With DFT (r2SCAN), we obtain for V_O defect in the interface region of a-ZrO2 on a-SiO2 (2.7 Å into the amorphous SiO2 from interface 2, at a site bonded to 2 Si) (remark: one site in one model; shallow levels aren't counted) a lowest-formation-energy charge state with the Fermi level at the valence band edge of amorphous ZrO2 of 2 e and a most stable charge state when EF lies at the CBM of a-ZrO2 of 0.00 e.

With HISS, we obtain for O vacancy with added H near the amorphous ZrO2/amorphous Al2O3 interface (0.9 Å into the amorphous Al2O3 from interface 1) (remark: one site in one model; shallow levels aren't counted; the passivant doesn't stay bonded at the defect; a nearby site is lower; a lower state of another sort isn't counted; includes a wider rearrangement of the stack; its depth differs with its charge) a lowest-formation-energy charge state with the Fermi level at the valence band edge of amorphous ZrO2 of 3 e and a most stable charge state when EF lies at the CBM of a-ZrO2 of 0.00 e.